compound  symmetry  method  magnetic moment [μB/atom]
Ba2ScPaO6  C2/m  LDA  0.0
2H-MoSe$_2$  -  rev-vdW-DF2  0.0
ordered Zr$_{0.875}$Ti$_{0.125}$NbO$_3$N  P1, triclinic  HSE06  0.0
K5Na2LiSi8  P212121  r²SCAN  0.0
Ca$_3$Ta$_2$Nb$_4$O$_{12}$  Pmm2, orthorhombic  r²SCAN  0.0
Pd4ZnAl3  R3  r²SCAN  0.0
Mg2VO3  P-3m1  r²SCAN  0.0
MgSi$_3$C$_2$N$_2$  Pmn2$_1$, orthorhombic  r²SCAN  0.0
AgMgF$_5$  P$\bar{1}$, triclinic  r²SCAN  0.0
Zn$_3$Al  R$\bar{3}$m, rhombohedral  r²SCAN  0.0
CoNiSi$_4$  R$\bar{3}$m, rhombohedral  r²SCAN  0.0
WMoS4  R-3m  r²SCAN+rVV10  0.0
NiCo$_2$Te$_4$  Fd$\bar{3}$m, cubic  r²SCAN  0.0
BiTe$_5$  Cmcm, orthorhombic  rev-vdW-DF2  0.0
BaScInWO$_6$  F$\bar{4}$3m, cubic  r²SCAN  0.0
Rb6PtGe2S8  P-1  rev-vdW-DF2  0.0
Bi$_7$Te  Pnnm, orthorhombic  r²SCAN+rVV10  0.0
Sc$_4$TiN$_4$  I4/m, tetragonal  r²SCAN  0.0
La$_2$SnS$_4$  I$\bar{4}$2d, tetragonal  r²SCAN+rVV10  0.0
LaRu$_2$As$_2$  I4/mmm, tetragonal  r²SCAN  0.0
Zr$_3$TaN$_4$  R$\bar{3}$m, rhombohedral  r²SCAN  0.0
CoCu$_7$Ga$_8$Al$_8$  F$\bar{4}$3m, cubic  r²SCAN  0.0
Li3In2GaTe6  I-42d  r²SCAN  0.0
SbSi$_3$Te$_6$  R$\bar{3}$, rhombohedral  HSE06+D3  0.0
Sr3AgHClF3  Imm2, #44  r²SCAN  0.0
Ag$_2$BeTe$_2$  Fdd2, orthorhombic  r²SCAN+rVV10  0.0
Zn$_2$Mo$_3$O$_8$  P6$_3$mc, hexagonal  r²SCAN+U  0.0
LiAlSiS4  Pnma  r²SCAN  0.0
ordered Mg$_{0.5}$Hg$_{0.5}$O  R$\bar{3}$m, rhombohedral  r²SCAN  0.0
Sc2GeS5  Imm2  r²SCAN  0.0
ordered Ba$_{0.5}$Sr$_{0.5}$MgZnP$_2$  P$\bar{3}$m1, trigonal  r²SCAN+rVV10  0.0
Sc$_4$NbP$_5$  P6$_3$/mmc, hexagonal  r²SCAN  0.0